Crystal; Symmetry; System; Theory; Remark; Result; experimental value
orthorhombic VRe₄; Fmmm, no. 69; -; DFT (PBEsol); -; electronic density of states near the Fermi level (within about 0.2 eV) 0.944 states/eV per atom; -
PtCoO2; R-3m; +3% uniaxial strain along [0001], other dimensions held; DFT (PBE); doubtful; electronic density of states near the Fermi level (within about 0.2 eV) 0.228 states/eV per atom; -
hexagonal PtMoSe₂Te₂; P6̄m2, no. 187; -; DFT (PBE); -; electronic density of states near the Fermi level (within about 0.2 eV) 0.373 states/eV per atom; -
cubic niobium carbide; -; -; RPBE; -; "electronic density of states near the Fermi level (within about 0.2 eV) 0.377 states/eV per atom; average v_F 7.938 10⁵ m/s"; -
MnS; P63mc; at 2 GPa; DFT (PBEsol); doubtful; "electronic density of states near the Fermi level (within about 0.2 eV) 0.732 states/eV per atom; average v_F 2.634 10⁵ m/s; enthalpy per atom referenced to the NiAs-type polymorph 114.9 meV/atom"; -
CuSiN2; P-6m2; -; PBE+D3(BJ); -; "electronic density of states near the Fermi level (within about 0.2 eV) 0.268 states/eV per atom; average v_F 5.586 10⁵ m/s"; -
tetragonal Cu₂NI; I4̄m2, no. 119; -; r2SCAN+D3(BJ); -; "electronic density of states near the Fermi level (within about 0.2 eV) 0.625 states/eV per atom; average v_F 3.506 10⁵ m/s"; -
orthorhombic PdAsSe; Immm, no. 71; pressure: 20 GPa; PBE+D3(BJ); -; electronic density of states near the Fermi level (within about 0.2 eV) 0.452 states/eV per atom; -
trigonal TaSi₂CGe₂; P3m1, no. 156; pressure: 12 GPa; DFT (PBEsol); doubtful: the cells may differ in a second way, such as a distortion that only some of them made, so their differences needn't come from the stated change; electronic density of states near the Fermi level (within about 0.2 eV) 0.309 states/eV per atom; -
orthorhombic TaSnS₄; Cmmm, no. 65; -; PW91; -; electronic density of states near the Fermi level (within about 0.2 eV) 0.320 states/eV per atom; -
monoclinic IrPt₂PdSi₄; Pm, no. 6; -; WC; -; electronic density of states near the Fermi level (within about 0.2 eV) 0.244 states/eV per atom; -
NbW₂S₆; -; sheet; GFN1-xTB (tight binding); -; electronic density of states near the Fermi level (within about 0.2 eV) 0.633 states/eV per atom; -
hexagonal WReS₄; P6̄m2, no. 187; pressure: 2 GPa; rev-vdW-DF2; -; "electronic density of states near the Fermi level (within about 0.2 eV) 0.580 states/eV per atom; highest spin moment of any atom 0.001 Bohr magnetons"; -
Mo₂SeTe₃; -; sheet, +3% in-plane biaxial strain; rSCAN; -; electronic density of states near the Fermi level (within about 0.2 eV) 0.274 states/eV per atom; -
trigonal Si₃Ge₂Sn; P3m1, no. 156; (101̄0) biaxial strain, ε = -2.4%; DFT (PBE); -; "electronic density of states near the Fermi level (within about 0.2 eV) 0.099 states/eV per atom; total energy per atom referenced to zero strain 12.46 meV/atom; average of the two in-plane principal stresses (tension taken as positive) -3.529 GPa"; -
Mo; Im-3m; -; PW91; -; "electronic density of states near the Fermi level (within about 0.2 eV) 0.646 states/eV per atom; average v_F 7.716 10⁵ m/s; polycrystalline shear modulus in the Voigt-Reuss-Hill approximation 113.9 GPa; Young's modulus E in the Hill approximation 298.0 GPa; elastic stiffness constant C11 455.9 GPa; elastic stiffness constant C12 161.4 GPa"; shear modulus 122 GPa (bcc), Young's modulus 331 GPa (wire), C11 450 GPa (bcc), C12 176 GPa (bcc, single crystal, 298 K)
ilmenite iron(II) titanate; -; -; PBE+rVV10L; -; "electronic density of states near the Fermi level (within about 0.2 eV) 0.441 states/eV per atom; spin polarization near the Fermi level -100 %; highest spin moment of any atom 3.580 Bohr magnetons"; ordered moment 4 μB (for Fe, approximate, neutron diffraction)
cubic LiMg₂Tl; Fm3̄m, no. 225; -; rSCAN; -; "electronic density of states near the Fermi level (within about 0.2 eV) 0.223 states/eV per atom; average v_F 7.082 10⁵ m/s"; -
monoclinic NbPdSi₂; P2₁/m, no. 11; pressure: 6 GPa; DFT (PBE); -; electronic density of states near the Fermi level (within about 0.2 eV) 0.388 states/eV per atom; -
monoclinic Cu₇Zn; P2/m, no. 10; -; WC; -; electronic density of states near the Fermi level (within about 0.2 eV) 0.320 states/eV per atom; -
orthorhombic Ni₃Ag₃Sn₂; Pmm2, no. 25; -; r2SCAN meta-GGA; -; electronic density of states near the Fermi level (within about 0.2 eV) 0.555 states/eV per atom; -
Mo₂GaC MAX phase; P6₃/mmc, no. 194; (0001) biaxial strain, ε_∥ = +1.5%, ε_⊥ = 0; DFT (PBE); -; electronic density of states near the Fermi level (within about 0.2 eV) 0.581 states/eV per atom; -
Ba3Ca; Fm-3m; -; DFT (PBEsol); -; "electronic density of states near the Fermi level (within about 0.2 eV) 1.407 states/eV per atom; total-energy difference E − E_P63/mmc -91.26 meV/atom"; -
orthorhombic TaOS; Pmn2₁, no. 31; -; DFT (PBEsol); -; electronic density of states near the Fermi level (within about 0.2 eV) 0.520 states/eV per atom; -
cubic BaMoO₃; -; -; vdW-DF-C09; doubtful: the k-mesh, or the interpolation on it, may be too coarse; electronic density of states near the Fermi level (within about 0.2 eV) 0.375 states/eV per atom; -
monoclinic ScTaSb₂Cl₂; P2/m, no. 10; -; DFT (PBE); -; electronic density of states near the Fermi level (within about 0.2 eV) 0.488 states/eV per atom; -
hexagonal PdNiSi; P6̄2m, no. 189; (112̄0) biaxial strain, ε_∥ = +2%, ε_⊥ = 0; rVV10; -; electronic density of states near the Fermi level (within about 0.2 eV) 0.262 states/eV per atom; -
tetragonal LuCo₂GeSi; I4mm, no. 107; using the LaCo₂GeSi cell parameters; SCAN; -; electronic density of states near the Fermi level (within about 0.2 eV) 0.495 states/eV per atom; -
orthorhombic ZnPbPSb; Pmm2, no. 25; -; DFT (PBE); doubtful; electronic density of states near the Fermi level (within about 0.2 eV) 0.177 states/eV per atom; -
YTl3; Pm-3m; on the lattice of YIn3; DFT (PBE); -; electronic density of states near the Fermi level (within about 0.2 eV) 0.420 states/eV per atom; -
TaV3C4; Pm-3m; -; r2SCAN meta-GGA; -; "electronic density of states near the Fermi level (within about 0.2 eV) 0.530 states/eV per atom; polycrystalline shear modulus in the Voigt-Reuss-Hill approximation 229.8 GPa; Young's modulus E in the Hill approximation 556.1 GPa; elastic stiffness constant C11 684.0 GPa; elastic stiffness constant C12 137.5 GPa; elastic stiffness constant C44 204.7 GPa"; -
α-Zr; P63/mmc; +2% uniaxial strain along [11-20], other dimensions held; r2SCAN meta-GGA; -; "electronic density of states near the Fermi level (within about 0.2 eV) 0.863 states/eV per atom; average v_F 3.717 10⁵ m/s; total energy per atom referenced to zero strain 4.341 meV/atom; uniaxial stress (tension positive) 2.970 GPa"; -